{"formula": "methyl-functionalized amorphous SiO₂ (model of SiOCH) with 2.8 Si-CH₃/nm² and 1.4 OH/nm²", "case": "reaction O-H* + Ru(EtCp)2 → O-Ru(EtCp)* + EtCpH (Ru(EtCp)2 = bis(ethylcyclopentadienyl)ruthenium) at a full inhibitor layer of tris(dimethylamino)(methyl)silane (bound by SiMe(NMe2)3 + H* → SiC5H15N2* + C2H7N; 0.7 per nm²), 1.45 nm² surface unit cell, gas-phase pressure of 10 Pa", "xc": "transition-state theory on r²SCAN+rVV10", "remark": "not checked against measurements; one patch of a glass that a learned potential made; the slab may have a lower form; with estimated vibrations", "Arrhenius activation energy of the reaction from the adsorbed state (250 °C) [eV]": 2.33, "log10 of the prefactor of the reaction from the adsorbed state in s⁻¹ (250 °C)": 13.2, "log10 of the rate constant of the reaction from the adsorbed state in s⁻¹ (250 °C)": -9.3, "log10 of the reverse rate constant in s⁻¹ (250 °C)": 7.8, "Arrhenius activation energy of desorption of the gaseous product (250 °C) [eV]": 1.39, "log10 of the prefactor of desorption of the gaseous product in s⁻¹ (250 °C)": 19.2}